crystal & case & theory & remark & isotropic part of the ¹¹⁵In hyperfine interaction [MHz] & axial hyperfine parameter b for indium-115 (with A∥ = a + 2b) [MHz] \\
\hline
cubic indium oxide & N–N defect pair (NO–NO), charge +3, spin 1/2, about C1 symmetry, nucleus: In with 5 O at 2.09 to 2.18 Å, 3.58 Å from the atom with the most spin & r2SCAN on HSE06 geometries & the isotropic part lacks core polarization & 15.5 & 1.99 \\